Computed values

crystal, symmetry, method, direction-averaged hole mass mh (harmonic mean) [mₑ], isotropic shear modulus μ (Hill approximation) [GPa], polycrystalline Young's modulus (Hill) [GPa], Poisson's ratio (Hill), longitudinal wave velocity of the polycrystalline aggregate [km/s]
monoclinic La₃CuO₆, P2/m, PBEsol, 2.383, 54.57, 143.6, 0.316, 5.543